We ran ωB97M-V/SMD//B3LYP-D4 on the aqueous cleavage of the Si-O bond of Si(CH2OH)(OH)2-OSiH3 (a cluster model of a low-k film or a silane's monolayer) by H3PO4 (3 added explicit waters, c(etchant) = 1 mol/L, associative path instead of the lowest path located) (remark: this method missed its lab check) and found that its effective activation Gibbs energy at 25 °C (maximum rise above the lowest preceding minimum, reactants included) is 79.2 kJ mol⁻¹.

We ran ωB97M-V/SMD//B3LYP-D4 on the Si–O bond-breaking reaction between H2O and the organosilicate low-k model compound Si(CH3)(OH)2-OSiH3 in the aqueous phase (2 additional explicit water molecules, pure water, associative mechanism) (remark: this method missed its lab check) and found that its effective activation Gibbs energy at 25 °C (maximum rise above the lowest preceding minimum, reactants included) is 116.5 kJ mol⁻¹ and its common logarithm of the transition-state theory (TST) rate per bond per second in pure water at 25 °C is -7.6.

We ran ωB97M-V/C-PCM//B3LYP-D4 on F⁻ attack on a VO(OH)2-OVO(OH)2 cluster representing V2O5 with V–O bond rupture in aqueous medium (3 additional explicit waters, etchant concentration 1 mol/L, via initial coordination of the entering group to the metal) (remark: this method missed its lab check; the vibrations don't confirm a saddle; the metal has fewer neighbors than in many solids, so may react far more easily than its film; the metal may hold too few waters; ωB97M-V's barriers on metals are below measured ones; forms with a further bridge, which can be much lower, were left out) and found that its effective activation Gibbs energy at 25 °C (maximum rise above the lowest preceding minimum, reactants included) is 51.2 kJ mol⁻¹ and its log₁₀(k_TST/s⁻¹) per bond (25 °C, [etchant] = 1 M) is 3.8.

We ran ωB97M-V/SMD//B3LYP-D4 on NH3-mediated Ti–O bond hydrolysis in Ti(OH)3–OTi(OH)3 (TiO2 cluster model) in water (with 3 extra water molecules treated explicitly, 1 mol L⁻¹ etchant, via hydrolysis) (remark: this method missed its lab check; B3LYP-D4 and ωB97M-V disagree, so the saddle may be misplaced; the metal has fewer neighbors than in many solids, so may react far more easily than its film; the metal may hold too few waters; ωB97M-V's barriers on metals are below measured ones; forms with a further bridge, which can be much lower, were left out) and found that its effective activation Gibbs energy at 25 °C (maximum rise above the lowest preceding minimum, reactants included) is 29.1 kJ mol⁻¹ and its log₁₀(k_TST/s⁻¹) per bond (25 °C, [etchant] = 1 M) is 7.7.

When NH2O⁻-mediated Si–Ge bond scission in the SiGe model cluster SiH(OH)2-GeH3 in water (3 additional explicit water molecules, 1 M etchant, associative mechanism) is calculated with PBE0-D3(BJ)/SMD//B3LYP-D4 (remark: this method missed its lab check; ωB97M-V's barriers for Ge and SiGe are far above those from measured etch rates), the effective activation Gibbs energy at 25 °C (maximum rise above the lowest preceding minimum, reactants included) is 45.9 kJ mol⁻¹ and the log₁₀(k_TST/s⁻¹) per bond (25 °C, [etchant] = 1 M) is 4.8.

We ran LC-ωPBE-D3(BJ)/SMD//B3LYP-D4 on the aqueous oxidation of the Ge-Ge bond of Ge(GeH3)2(OH)-GeH3 (a cluster model of germanium) by H2O2 with NH3 (3 further explicit waters, etchant at 1 mol/L, its parts already together, multistep oxidation) (remark: this method missed its lab check; ωB97M-V's barriers for Ge and SiGe are far above those from measured etch rates) and found that its effective activation Gibbs energy at 25 °C (maximum rise above the lowest preceding minimum, reactants included) is 129.0 kJ mol⁻¹ and its log10 of the Eyring rate constant per bond (s⁻¹) at 25 °C and 1 M preassociated etchant is -9.8.

When the aqueous cleavage of the Si-O bond of Si(OH)2-O in the ring Si(OH)2O(SiH2O)4 (a cluster model of SiO2) by HF with H3PO4 (3 further explicit waters, etchant at 1 mol/L, its parts already together, associative path) is calculated with r²SCAN-D4/SMD//B3LYP-D4 (remark: this method missed its lab check), the effective activation Gibbs energy at 25 °C (maximum rise above the lowest preceding minimum, reactants included) is 36.5 kJ mol⁻¹ and the log10 of the Eyring rate constant per bond (s⁻¹) at 25 °C and 1 M preassociated etchant is 6.4.

We ran r²SCAN-D4/SMD//B3LYP-D4 on bond-breaking attack by two HF on the Si–C bond of the low-k SiOCH model cluster Si(OH)F2–CH3 in water (microsolvated by 3 additional H2O, c(preassociated etchant) = 1 mol/L, associative path) (remark: this method missed its lab check; B3LYP-D4 and ωB97M-V disagree, so the saddle may be misplaced) and found that its effective activation Gibbs energy at 25 °C (maximum rise above the lowest preceding minimum, reactants included) is 126.0 kJ mol⁻¹ and its log10 of the Eyring rate constant per bond (s⁻¹) at 25 °C and 1 M preassociated etchant is -9.3.

We ran ωB97M-V/SMD//B3LYP-D4 on the HF-induced splitting of the Si–N bond in a water-solvated silicon nitride cluster (SiF3-NHSiH3) (no added explicit water, 1 mol L⁻¹ etchant, associative reaction path) (remark: this method missed its lab check; ωB97M-V's Si-N barriers are far below those from measured etch rates) and found that its effective activation Gibbs energy at 25 °C (maximum rise above the lowest preceding minimum, reactants included) is 82.3 kJ mol⁻¹, its log₁₀(k_TST/s⁻¹) per bond (25 °C, [etchant] = 1 M) is -1.6 and its base-10 logarithm of the second-order rate constant per bond in L/(mol·s) from the Eyring equation at 25 °C and infinite dilution is -1.6.

When the oxidation of the Ge–Ge bond in the germanium cluster model Ge(GeH3)3–GeH3 by ClO⁻ in aqueous solution (oxidation in a single elementary step, 1 molar etchant, 3 more waters included explicitly) is calculated with PBE0-D3(BJ)/SMD//B3LYP-D4 (remark: this method missed its lab check; only the oxidant's O transfer was searched, and its Cl transfer may be much faster; ωB97M-V's barriers for Ge and SiGe are far above those from measured etch rates), the effective activation Gibbs energy at 25 °C (maximum rise above the lowest preceding minimum, reactants included) is 101.5 kJ mol⁻¹ and the log₁₀(k_TST/s⁻¹) per bond (25 °C, [etchant] = 1 M) is -5.0.

We ran DLPNO-CCSD(T)/CBS//B3LYP-D4 plus ωB97M-V/SMD solvation on the aqueous cleavage of the Si-O bond of Si(OH)F2-OH by HF2⁻ with NH4⁺ (microsolvated by 3 additional H2O, c(preassociated etchant) = 1 mol/L, associative path) (remark: this method missed its lab check) and found that its effective activation Gibbs energy at 25 °C (maximum rise above the lowest preceding minimum, reactants included) is 30.3 kJ mol⁻¹ and its log10 of the Eyring rate constant per bond (s⁻¹) at 25 °C and 1 M preassociated etchant is 7.5.

When the aqueous cleavage of the Si-Si bond of SiF3-SiH2CH3 (a cluster model of carbon-doped silicon) by water (3 further explicit waters, in pure water, a second alternative to the lowest path found, associative path) is calculated with ωB97M-V/C-PCM//B3LYP-D4 (remark: this method missed its lab check; a structure keeps a stray imaginary mode), the effective activation Gibbs energy at 25 °C (maximum rise above the lowest preceding minimum, reactants included) is 149.8 kJ mol⁻¹.

We ran DLPNO-CCSD(T)/CBS//B3LYP-D4 plus ωB97M-V/SMD solvation on aqueous Si–Si bond cleavage in SiHF2-SiH3 (a cluster model of silicon) by H2O with the assistance of NH3 (3 additional explicit water molecules, 1 M etchant, associative mechanism) (remark: this method missed its lab check) and found that its effective activation Gibbs energy at 25 °C (maximum rise above the lowest preceding minimum, reactants included) is 55.0 kJ mol⁻¹ and its log₁₀(k_TST/s⁻¹) per bond (25 °C, [etchant] = 1 M) is 3.2.

When the aqueous cleavage of the B-N bond of B(NH2)2-NHB(NH2)2 (a cluster model of boron nitride) by water, assisted by H3PO4 (3 added explicit waters, c(etchant) = 1 mol/L, associative path instead of the lowest path located) is calculated with PBE0-D3(BJ)/SMD//B3LYP-D4 (remark: this method missed its lab check), the effective activation Gibbs energy at 25 °C (maximum rise above the lowest preceding minimum, reactants included) is 63.6 kJ mol⁻¹.

When the aqueous oxidation of the Si-Si bond of SiH2(NH2)-SiH3 (a cluster model of silicon-rich nitride) by HO2⁻ (stepwise oxidative pathway, 1 M etchant, 3 added explicit waters) is calculated with ωB97M-V/SMD//B3LYP-D4 (remark: this method missed its lab check; probably overstates the barrier, as another protonated group would leave first), the ΔG‡ at 25 °C (maximum rise in G from the reactants or any prior on- or off-path minimum) is 48.3 kJ mol⁻¹ and the log₁₀(k_TST/s⁻¹) per bond (25 °C, [etchant] = 1 M) is 4.3.

When the cleavage of the Si–O bond by H3PO4 in water for the Si(OH)3-OSi(OSiH3)3 cluster model of SiO2 (3 added explicit waters, c(etchant) = 1 mol/L, associative path instead of the lowest path located) is calculated with ωB97M-V/C-PCM//B3LYP-D4 (remark: this method missed its lab check), the effective activation Gibbs energy at 25 °C (maximum rise above the lowest preceding minimum, reactants included) is 69.5 kJ mol⁻¹.

When the SiF3-Ge(SiH3)3 + HO2⁻ reaction in aqueous solution (Si–Ge bond oxidation, SiGe cluster model) (microsolvated by 3 additional H2O, etchant at 1 M, multistep oxidative route, not the lowest identified) is calculated with PBE0-D3(BJ)/SMD//B3LYP-D4 (remark: this method missed its lab check; ωB97M-V's barriers for Ge and SiGe are far above those from measured etch rates), the effective activation Gibbs energy at 25 °C (maximum rise above the lowest preceding minimum, reactants included) is 23.8 kJ mol⁻¹.

When the aqueous cleavage of the Si-Si bond of Si(SiH3)F2-SiH3 (a cluster model of silicon) by HF2⁻ (4 further explicit waters, etchant at 1 mol/L, an alternative to the lowest path found, associative path) is calculated with LC-ωPBE-D3(BJ)/SMD//B3LYP-D4 (remark: this method missed its lab check; rough, as a constrained structure stands in for a saddle), the effective activation Gibbs energy at 25 °C (maximum rise above the lowest preceding minimum, reactants included) is 74.6 kJ mol⁻¹.

We ran LC-ωPBE-D3(BJ)/SMD//B3LYP-D4 on the oxidation of the Ge–Ge bond in the Ge model cluster Ge(GeH3)(OH)F-GeH3 by aqueous H2O2 (stepwise oxidative pathway, 1 M etchant, 3 added explicit waters) (remark: this method missed its lab check; ωB97M-V's barriers for Ge and SiGe are far above those from measured etch rates) and found that its effective activation Gibbs energy at 25 °C (maximum rise above the lowest preceding minimum, reactants included) is 139.6 kJ mol⁻¹ and its log₁₀(k_TST/s⁻¹) per bond (25 °C, [etchant] = 1 M) is -11.7.

We ran LC-ωPBE-D3(BJ)/SMD//B3LYP-D4 on HF-mediated Ge–O bond cleavage in Ge(GeH3)(OH)2–OGeH3 in water, a cluster model of germanium's native oxide (3 added explicit waters, c(etchant) = 1 mol/L, associative path instead of the lowest path located) (remark: this method missed its lab check) and found that its effective activation Gibbs energy at 25 °C (maximum rise above the lowest preceding minimum, reactants included) is 60.7 kJ mol⁻¹.

When Ta–O bond cleavage in TaO(OH)2-OTaO(OH)2 (a cluster model of Ta2O5) by aqueous NH2OH attacking through its O atom (3 additional explicit waters, etchant concentration 1 mol/L, via initial coordination of the entering group to the metal) is calculated with r²SCAN-D4/SMD//B3LYP-D4 (remark: this method missed its lab check; the metal has fewer neighbors than in many solids, so may react far more easily than its film; the metal may hold too few waters; ωB97M-V's barriers on metals are below measured ones; forms with a further bridge, which can be much lower, were left out), the effective activation Gibbs energy at 25 °C (maximum rise above the lowest preceding minimum, reactants included) is 61.2 kJ mol⁻¹ and the log₁₀(k_TST/s⁻¹) per bond (25 °C, [etchant] = 1 M) is 2.1.

We ran LC-ωPBE-D3(BJ)/SMD//B3LYP-D4 on the cleavage of the Sn–O bond by HF in water for the Sn(OH)F2-OSn(OH)3 cluster model of SnO2 (+3 explicit H₂O, c(etchant) = 1 mol/L, metal first coordinates the entering group, alternative to the most favorable path found) (remark: this method missed its lab check; the metal has fewer neighbors than in many solids, so may react far more easily than its film; the metal may hold too few waters; ωB97M-V's barriers on metals are below measured ones; forms with a further bridge, which can be much lower, were left out) and found that its effective activation Gibbs energy at 25 °C (maximum rise above the lowest preceding minimum, reactants included) is 65.4 kJ mol⁻¹.

We ran LC-ωPBE-D3(BJ)/SMD//B3LYP-D4 on the Si-O bond-breaking step in wet etching of Ga silicate by aqueous HF2⁻ (cluster model SiF3-OGa(OH)2(H2O)) (3 additional explicit water molecules, 1 M etchant, associative mechanism) (remark: this method missed its lab check; the metal has fewer neighbors than in many solids, so may react far more easily than its film; the metal may hold too few waters; forms with a further bridge, which can be much lower, were left out) and found that its effective activation Gibbs energy at 25 °C (maximum rise above the lowest preceding minimum, reactants included) is 49.6 kJ mol⁻¹ and its log₁₀(k_TST/s⁻¹) per bond (25 °C, [etchant] = 1 M) is 4.1.

We ran LC-ωPBE-D3(BJ)/SMD//B3LYP-D4 on the wet-etch step in which aqueous OH⁻ and N(CH3)4⁺ together break the Si-Ge bond of the SiGe model SiH2(OH)-GeH3 (microsolvated by 3 additional H2O, c(preassociated etchant) = 1 mol/L, associative path) (remark: this method missed its lab check; ωB97M-V's barriers for Ge and SiGe are far above those from measured etch rates) and found that its effective activation Gibbs energy at 25 °C (maximum rise above the lowest preceding minimum, reactants included) is 49.2 kJ mol⁻¹ and its log10 of the Eyring rate constant per bond (s⁻¹) at 25 °C and 1 M preassociated etchant is 4.2.